With r²SCAN, we obtain for Zn<sub>15</sub>Nd<sub>2</sub>Ge<sub>2</sub> (No. 166) an intrinsic London penetration depth from r²SCAN, with any correction for spin-orbit coupling of 56 nm, a coherence length ξ of the defect-free superconductor from r2SCAN, with any correction for spin-orbit interaction of 2563 nm, a λ × mean-squared phonon energy from r2SCAN (SOC correction included, if any) of 82 meV² and a logarithmically averaged phonon energy ħω_log of 12.1 meV.